La₃Zn₄Sn₂ (C2/m) was studied in DFT-r2SCAN, where its average distance from the Zn site to its 3 nearest neighbors equals 2.652 Å.